Computed values

According to r2SCAN+U, with HSE06's ε∞, ZnMnFe4O8 (F-43m, no. 216) has a maximum electromechanical coupling coefficient k_t² of 0.1 %, a g33,max of 6.2 mV m/N, a largest ratio of the squared effective piezoelectric coefficient e31,f to the absolute permittivity of 0.1 GPa and a maximum thickness-shear mode (TSM) coupling k² of 0.1 %.
According to r2SCAN meta-GGA, CoAl3O6 (R3, no. 146) has a maximum electromechanical coupling coefficient k_t² of 0.3 %, a piezoelectric charge coefficient d33 along the direction of its maximum of 0.9 pC/N, a largest e33 over all crystal orientations of 0.33 C m⁻², a maximum e31,f of 0.28 C m⁻², a g33,max of 10.2 mV m/N and a largest ratio of the squared effective piezoelectric coefficient e31,f to the absolute permittivity of 0.8 GPa.
At the r2SCAN+U, with HSE06's ε∞ level, Na2LiMn(CO3)(PO4) (P1) shows a maximum electromechanical coupling coefficient k_t² of 2.8 % and a g33,max of 129.0 mV m/N.
At the r2SCAN meta-GGA level, wurtz-stannite Ag2CdGeS4 shows a maximum electromechanical coupling coefficient k_t² of 2.2 %, a piezoelectric charge coefficient d33 along the direction of its maximum of 9.0 pC/N, a largest e33 over all crystal orientations of 0.44 C m⁻², a maximum e31,f of 0.47 C m⁻², a g33,max of 99.7 mV m/N and a largest ratio of the squared effective piezoelectric coefficient e31,f to the absolute permittivity of 2.6 GPa.
According to r2SCAN meta-GGA, stillwellite-type BaBAsO5 has a maximum electromechanical coupling coefficient k_t² of 0.2 %, a piezoelectric charge coefficient d33 along the direction of its maximum of 1.8 pC/N, a largest e33 over all crystal orientations of 0.15 C m⁻², a maximum e31,f of 0.27 C m⁻², a g33,max of 23.6 mV m/N and a largest ratio of the squared effective piezoelectric coefficient e31,f to the absolute permittivity of 0.9 GPa.
According to r2SCAN meta-GGA, ScAsO3 (R3m, no. 160) has a maximum electromechanical coupling coefficient k_t² of 7.4 %, a piezoelectric charge coefficient d33 along the direction of its maximum of 13.4 pC/N, a largest e33 over all crystal orientations of 0.98 C m⁻², a maximum e31,f of 0.69 C m⁻², a g33,max of 138.4 mV m/N and a largest ratio of the squared effective piezoelectric coefficient e31,f to the absolute permittivity of 5.3 GPa.
At the r2SCAN+rVV10 level, silicon monotelluride (SiTe) (Cmc2_1, no. 36) shows a maximum electromechanical coupling coefficient k_t² of 1.2 %, a piezoelectric charge coefficient d33 along the direction of its maximum of 8.39 pC/N, a largest e33 over all crystal orientations of 0.40 C m⁻², a maximum e31,f of 0.29 C m⁻², a g33,max of 63.1 mV m/N and a largest ratio of the squared effective piezoelectric coefficient e31,f to the absolute permittivity of 0.9 GPa.
According to r2SCAN+rVV10, barium zinc fluoride (BaZnF4) (Cmc2_1, no. 36) has a maximum electromechanical coupling coefficient k_t² of 5.8 %, a piezoelectric charge coefficient d33 along the direction of its maximum of 10.77 pC/N, a largest e33 over all crystal orientations of 0.68 C m⁻², a maximum e31,f of 0.61 C m⁻², a g33,max of 115.5 mV m/N and a largest ratio of the squared effective piezoelectric coefficient e31,f to the absolute permittivity of 3.3 GPa.
According to r2SCAN meta-GGA, weberite-type Y3TaO7 (C222_1, no. 20) has a maximum electromechanical coupling coefficient k_t² of 0.0 %, a piezoelectric charge coefficient d33 along the direction of its maximum of 0.8 pC/N, a largest e33 over all crystal orientations of 0.14 C m⁻², a maximum e31,f of 0.27 C m⁻², a g33,max of 4.2 mV m/N and a largest ratio of the squared effective piezoelectric coefficient e31,f to the absolute permittivity of 0.4 GPa.
According to r2SCAN+rVV10, Na2ZnSiO4 (Pc) has a maximum electromechanical coupling coefficient k_t² of 10.3 %, a piezoelectric charge coefficient d33 along the direction of its maximum of 13.6 pC/N, a largest e33 over all crystal orientations of 0.91 C m⁻², a maximum e31,f of 1.07 C m⁻², a g33,max of 185.1 mV m/N and a largest ratio of the squared effective piezoelectric coefficient e31,f to the absolute permittivity of 18.6 GPa.
At the r2SCAN meta-GGA level, Li11TiSb5 (Cm, no. 8) shows a maximum electromechanical coupling coefficient k_t² of 0.8 %, a piezoelectric charge coefficient d33 along the direction of its maximum of 5.0 pC/N, a largest e33 over all crystal orientations of 0.29 C m⁻², a maximum e31,f of 0.23 C m⁻², a g33,max of 32.9 mV m/N and a largest ratio of the squared effective piezoelectric coefficient e31,f to the absolute permittivity of 0.3 GPa.
According to r2SCAN meta-GGA, Zn2InPN4 (Pmn2_1, no. 31) has a maximum electromechanical coupling coefficient k_t² of 2.4 %, a piezoelectric charge coefficient d33 along the direction of its maximum of 3.9 pC/N, a largest e33 over all crystal orientations of 0.93 C m⁻², a maximum e31,f of 0.89 C m⁻², a g33,max of 36.6 mV m/N and a largest ratio of the squared effective piezoelectric coefficient e31,f to the absolute permittivity of 7.8 GPa.
According to r2SCAN meta-GGA, Mg2HgTe3 (Cc) has a maximum electromechanical coupling coefficient k_t² of 0.2 %, a piezoelectric charge coefficient d33 along the direction of its maximum of 2.9 pC/N, a largest e33 over all crystal orientations of 0.11 C m⁻², a maximum e31,f of 0.10 C m⁻², a g33,max of 30.7 mV m/N and a largest ratio of the squared effective piezoelectric coefficient e31,f to the absolute permittivity of 0.1 GPa.
At the r2SCAN+U, with HSE06's ε∞ level, KNa2BaFeTi3Si4O18 (P1, no. 1) shows a maximum electromechanical coupling coefficient k_t² of 1.4 %, a g33,max of 45.4 mV m/N, a largest ratio of the squared effective piezoelectric coefficient e31,f to the absolute permittivity of 1.7 GPa and a maximum thickness-shear mode (TSM) coupling k² of 2.9 %.
According to r2SCAN+rVV10, with HSE06's ε∞, Mg3MnSe4 (P-43m, no. 215) has a maximum electromechanical coupling coefficient k_t² of 1.2 %, a g33,max of 83.3 mV m/N, a largest ratio of the squared effective piezoelectric coefficient e31,f to the absolute permittivity of 0.9 GPa and a maximum thickness-shear mode (TSM) coupling k² of 3.2 %.
At the r2SCAN, with HSE06's ε∞ level, Gd3GaO6 (Cmc2_1, no. 36) shows a maximum electromechanical coupling coefficient k_t² of 0.2 %, a g33,max of 18.7 mV m/N, a largest ratio of the squared effective piezoelectric coefficient e31,f to the absolute permittivity of 0.9 GPa and a maximum thickness-shear mode (TSM) coupling k² of 1.3 %.